{"formula": "Sc-Zr-Ti-Co compound ScZr2TiCo2", "sg": "No. 72", "xc": "r2SCAN meta-GGA", "C_abs/V of a small sphere in water (400–700 nm) [μm²/μm³]": 10, "C_abs/V of a small sphere in water (700–1350 nm) [μm²/μm³]": 5.2}
{"formula": "LaZrTi", "sg": "P4/nmm", "xc": "r2SCAN meta-GGA", "unscreened Drude plasma frequency ħω_p [eV]": 3.55, "lowest bare plasma energy over all polarisations [eV]": 2.94, "lowest bulk plasmon energy [eV]": 9.65, "−ε_1/ε_2 at 633 nm": 0.44, "opaque-surface solar absorptance α_sol [%]": 31, "T_vis of a 10 nm film [%]": 18}